Computed values

[PBE] GaTi4S8 (space group F-43m): formation energy = -1.27 eV per atom
[PBE] AgO2 (space group Pa-3): bulk modulus = 77 GPa